We ran HSE on As on Si's site next to a vacancy of Si in alpha-quartz SiO2 (space group P3221) (charge 0, spin 1/2, about C1 symmetry, nucleus: O with 1 O at 1.33 Å and 1 Si at 1.69 Å, part of the defect, 1.33 Å from the atom with the most spin) and found that its principal component of A(¹⁷O) with the smallest absolute value is 21.8 MHz, its intermediate-magnitude principal value of the ¹⁷O hyperfine tensor is 25.9 MHz, its ¹⁷O A-tensor eigenvalue of largest magnitude is -124 MHz and its A_iso^core(¹⁷O) is 38.0 MHz.

When a nearest-neighbor Si(Hf)–H(i) pair in monoclinic hafnia (charge 0, spin 1/2, about C1 symmetry, nucleus: O with 1 H at 1.00 Å and 3 Hf at 2.16 to 2.23 Å, 2.89 Å from the atom with the most spin) is calculated with HSE (remark: this charge is never the stable one), the principal component of A(¹⁷O) with the smallest absolute value is -54.7 MHz, the intermediate-magnitude principal value of the ¹⁷O hyperfine tensor is -54.9 MHz, the ¹⁷O A-tensor eigenvalue of largest magnitude is -101 MHz and the A_iso^core(¹⁷O) is 12.0 MHz.

We ran HSE on a nearest-neighbor N(O)–Zn(Ga) pair in InGaZnO4 (IGZO) (space group P2/m, monoclinic) (Ga and Zn ordered in rows, charge +1, spin 1/2, on the O site with 2 Ga and 2 Zn at a mean 1.99 Å, about Cs symmetry, nucleus: O with 1 Ga at 1.88 Å and 3 Zn at 1.96 to 2.20 Å, 3.25 Å from the atom with the most spin, mean of 2 alike) (remark: this charge is never the stable one) and found that its principal component of A(¹⁷O) with the smallest absolute value is -1.97 MHz, its intermediate-magnitude principal value of the ¹⁷O hyperfine tensor is -2.01 MHz, its ¹⁷O A-tensor eigenvalue of largest magnitude is -6.85 MHz and its A_iso^core(¹⁷O) is 1.18 MHz.

When a Zn(Al) center in alpha-aluminum oxide (charge 0, spin 1/2, about C1 symmetry, nucleus: O with 4 Al at 1.86 to 1.99 Å, 2.65 Å from the atom with the most spin) is calculated with HSE, the principal component of A(¹⁷O) with the smallest absolute value is 2.21 MHz, the intermediate-magnitude principal value of the ¹⁷O hyperfine tensor is 2.24 MHz, the ¹⁷O A-tensor eigenvalue of largest magnitude is -19.5 MHz and the A_iso^core(¹⁷O) is 5.96 MHz.

We ran HSE on an Al(Zr) center in monoclinic zirconium dioxide (space group P2_1/c, monoclinic) (charge +1, spin 1, about C1 symmetry, nucleus: O with 3 Zr at 2.05 to 2.17 Å, 4.71 Å from the atom with the most spin) (remark: a lower, rearranged state exists) and found that its principal component of A(¹⁷O) with the smallest absolute value is 0.54 MHz, its intermediate-magnitude principal value of the ¹⁷O hyperfine tensor is 0.69 MHz, its ¹⁷O A-tensor eigenvalue of largest magnitude is -16.2 MHz and its A_iso^core(¹⁷O) is 4.71 MHz.

When a P(O) center in beta-gallium(III) oxide (charge +2, spin 1/2, on the O site with 3 Ga at a mean 1.91 Å, about C1 symmetry, nucleus: O with 1 P at 1.64 Å and 2 Ga at 1.95 to 2.23 Å, 1.64 Å from the atom with the most spin) is calculated with HSE (remark: this charge is never the stable one), the principal component of A(¹⁷O) with the smallest absolute value is 4.40 MHz, the intermediate-magnitude principal value of the ¹⁷O hyperfine tensor is 4.88 MHz, the ¹⁷O A-tensor eigenvalue of largest magnitude is -43.8 MHz and the A_iso^core(¹⁷O) is 13.3 MHz.

We ran HSE on a Ti(Hf) center in ordered Hf0.5Zr0.5O2 (space group Pc, monoclinic) (polar orthorhombic phase, Hf and Zr in alternate (001) planes, charge -2, spin 1, about C1 symmetry, nucleus: O with 2 Zr at 2.09 to 2.21 Å, 1 Hf at 2.13 Å and 1 Ti at 2.26 Å, 2.26 Å from the atom with the most spin) and found that its principal component of A(¹⁷O) with the smallest absolute value is -0.81 MHz, its intermediate-magnitude principal value of the ¹⁷O hyperfine tensor is 0.92 MHz, its ¹⁷O A-tensor eigenvalue of largest magnitude is 2.36 MHz and its A_iso^core(¹⁷O) is 0.49 MHz.

We ran HSE on Cu on Ge's site in rutile GeO2 (space group P42/mnm) (charge -1, spin 1, about D2h symmetry, nucleus: O with 2 Ge at 1.84 Å and 1 Cu at 1.96 Å, 1.96 Å from the atom with the most spin, mean of 2 alike) and found that its principal component of A(¹⁷O) with the smallest absolute value is -32.4 MHz, its intermediate-magnitude principal value of the ¹⁷O hyperfine tensor is -32.9 MHz, its ¹⁷O A-tensor eigenvalue of largest magnitude is -62.7 MHz and its A_iso^core(¹⁷O) is 7.31 MHz.